formula; symmetry; system; method; defect's formation energy in mid-gap, under the growth that favours it [eV]; interstitial's formation energy in mid-gap, from its element [eV]
TbCuW₂O₈; P1̄; Mgᵢ; the study of a defect (r²SCAN, against HSE06's band edges, with one trapped carrier's self-interaction removed); 2.77; -2.36